formula & theory & remark & result \\
\hline
F-transfer step from adsorbed RhF5 to the Rh(111) surface, RhF5* → RhF4* + F* & harmonic transition-state theory on r2SCAN+rVV10//rev-vdW-DF2 & the same calculation in rev-vdW-DF2 missed its lab check on barriers; the slab's lower magnetic state isn't used & log10 of the forward rate constant in s⁻¹ (200 °C) 8.5; log10 of the forward rate constant in s⁻¹ (300 °C) 9.4; log10 of the forward rate constant in s⁻¹ (400 °C) 10.0; log10 of the backward rate constant in s⁻¹ (300 °C, per site at unit coverages) 1.5 \\
the reaction SiI2CH3* → CH3* + SiI2* on Mo(110) & harmonic transition-state theory on rev-vdW-DF2 & this method missed its lab check on barriers; a reactant or product has no intact minimum; further bonds break past the saddle & log10 of the forward rate constant in s⁻¹ (200 °C) 2.9; log10 of the forward rate constant in s⁻¹ (300 °C) 4.6; log10 of the forward rate constant in s⁻¹ (400 °C) 5.7 \\